First-principles data

- tetragonal GaAg2SrS4 (I-42m): r²SCAN Ag 4d electron count per atom (filled states) 9.7, occupied Ag 4d band centre relative to EF -3.96 eV, Ga 4s electron count per atom (filled states) 1.0, occupied Ga 4s band centre relative to EF -8.19 eV, Ga 4p electron count per atom (filled states) 1.7, S 3p electron count per atom (filled states) 4.9
- tetragonal Al2InZr2 (P4/mbm): r²SCAN intraband plasma frequency 2.86 eV, √⟨v_F²⟩ 4.00 ×10⁵ m/s, figure of merit ρ0λ 24.7 ×10⁻¹⁶ Ω m², minimum unscreened plasma frequency 2.66 eV, maximum plasma frequency 3.22 eV, product of resistivity and electron mean free path along the most favourable axis 18.6 ×10⁻¹⁶ Ω m²
- ScZr2NiAg2Al3 (Amm2): r²SCAN Sc 3d electron count per atom (filled states) 1.8, occupied Sc 3d band centre relative to EF -1.80 eV, Zr 4d electron count per atom (filled states) 3.1, occupied Zr 4d band centre relative to EF -1.84 eV, Ni 3d electron count per atom (filled states) 8.8, occupied Ni 3d band centre relative to EF -2.34 eV
- YMgPtAu (F-43m): r²SCAN E_f -0.9 eV/atom
- MgCu2-type Ru2Gd: r²SCAN avg. Bader vol. (Gd) 16.4 Å^3, avg. Bader vol. (Ru) 19.1 Å^3
- tetragonal ordered YMg0.2Zn0.8 (P4/mmm): r²SCAN electric field gradient Vzz at Mg -0.20 ×10²¹ V/m², ηQ(Mg) 0.00, Mg NQCC (absolute value) 0.983 MHz, highest zero-field quadrupole resonance frequency of the Mg nuclei 0.295 MHz
- K2Mg3H8 (C2/m): r²SCAN m*_DOS (electrons) 0.62 m_0, effective density of states for electrons at T = 300 K 1.2e+19 cm^-3, E_CB2 − E_CB1 1.11 eV, hole effective mass 2.0 m_0, valence-band density-of-states effective mass 4.8 m_0, valence band effective density of states Nv at 300 K 2.6e+20 cm^-3
- hexagonal Al2Ag3Mg (P6_3/mmc): r²SCAN interband contribution to ε2 at 3 eV 9.8, interband contribution to ε2 at 5 eV 2.3
- triclinic C12H19BO4 (P-1): r2SCAN+rVV10 O 2p electron count per atom (filled states) 4.6, DOS-weighted average of E − E_VBM over occupied O 2p states -4.96 eV
- TmP5 (P21/m): r²SCAN bulk modulus B0 73 GPa
- orthorhombic SnCdFr2 (Cmcm): r²SCAN ⟨q_Bader⟩(Fr) 0.65 e, ⟨q_Bader⟩(Cd) -0.29 e, ⟨q_Bader⟩(Sn) -1.00 e
- tetragonal Ba2S (P4_2/mnm): HSE computed VBM–CBM gap 0.0 eV